Calculated properties

When the band of the bend of SiH bonded to three Si (2 modes per cell) at the reacting site after the step N-H* + Hf(NEtMe)4 → N-Hf(NEtMe)3* + HNEtMe on Si(100)-2×1 saturated with one NH2 and one H per dimer (NH2 groups aligned on one side of the row) (in-plane cell area of 1.2 nm²) is calculated with r²SCAN+rVV10 (remark: the product may have lower forms), the lowest harmonic frequency in the band is 600 1/cm and the position of the band's highest-lying mode in the harmonic approximation is 619 1/cm.

When the reaction O-AlMe2* + H2O → O-AlMe(OH)* + CH4 (co-reactant's ligand exchange; following O-H* + AlMe3 → O-AlMe2* + CH4; the grafted Al is bonded to one O and one OH of the surface) on hydroxylated hexagonal La2O3(0001) with a surface OH concentration of 10.0 × 10¹⁴ cm⁻² (A = 1.20 nm² per surface cell) is calculated with rev-vdW-DF2//r²SCAN+rVV10 (remark: r2SCAN+rVV10 missed its lab check on barriers; a higher saddle may lie on the way; the barrier may be largely the molecule's release from another site), the transition-state energy relative to the adsorbed state is 1.15 eV, the TS energy vs. separated reactants is 0.22 eV and the reverse activation energy from the adsorbed products is 2.00 eV.